Crystal & Symmetry & Case & Theory & Remark & Result \\
\hline
rutile SnO2 & P42/mnm & N on O's site next to a vacancy of O, charge +2, spin 1/2, about C2v symmetry, nucleus: N with 3 Sn at 2.07 to 2.25 Å, part of the defect and with the most spin & PBEsol on HSE06 geometries & - & ¹⁴N Fermi contact hyperfine constant 23.6 MHz; ¹⁴N dipolar HFCC A_dip (A∥ = A_iso + 2A_dip) 37.3 MHz; e²Qq/h (¹⁴N) 2.50 MHz; spin-up minus spin-down electron count in the atom's Voronoi cell 0.837 electrons \\
wurtzite AlN & P63mc & P on Al's site, charge +1, spin 1/2, about Cs symmetry, nucleus: N with 1 P at 1.75 Å and 3 Al at 1.93 to 1.96 Å, 1.75 Å from the atom with the most spin & DD-PBE0 on HSE06 geometries & this charge is never the stable one & ¹⁴N Fermi contact hyperfine constant 49.5 MHz; ¹⁴N dipolar HFCC A_dip (A∥ = A_iso + 2A_dip) 3.20 MHz; e²Qq/h (¹⁴N) 2.33 MHz; spin-up minus spin-down electron count in the atom's Voronoi cell 0.088 electrons \\
sinoite (disilicon dinitride oxide) & - & P-on-Si substitution, charge 0, spin 1/2, about C1 symmetry, nucleus: N with 2 Si at 1.71 Å and 1 P at 1.81 Å, 1.81 Å from the atom with the most spin & r2SCAN on HSE06 geometries & this charge is never the stable one; in a test radical the isotropic part was over 25% off the all-electron value & ¹⁴N Fermi contact hyperfine constant 84.3 MHz; ¹⁴N dipolar HFCC A_dip (A∥ = A_iso + 2A_dip) 10.0 MHz \\
β-silicon nitride & P6_3/m & Pt-on-Si substitution, charge -1, spin 1/2, about C1 symmetry, nucleus: N with 2 Si at 1.66 to 1.67 Å and 1 Pt at 1.97 Å, 1.97 Å from the atom with the most spin & DD-PBE0 on HSE06 geometries & - & ¹⁴N Fermi contact hyperfine constant 3.93 MHz; ¹⁴N dipolar HFCC A_dip (A∥ = A_iso + 2A_dip) 2.98 MHz; e²Qq/h (¹⁴N) -2.05 MHz; spin-up minus spin-down electron count in the atom's Voronoi cell 0.053 electrons \\